compound  space group  method  nearest-neighbour bond length d(Nb–N) [Å]  nearest-neighbour bond length d(Li–N) [Å]  nearest-neighbour bond length d(Sc–N) [Å]
LiSc$_{2}$NbN$_{4}$  Fmm2  r²SCAN  1.97  2.18  2.19